DFT results

PBEsol run on FeSiAl [No. 107] finished: magneto-crystalline anisotropy energy (MAE) per volume (positive values favour an easy axis) = -0.619 MJ/m³, orbital magnetic moment of the most magnetic element = 0.015 Bohr magnetons, ν_VRH = 0.273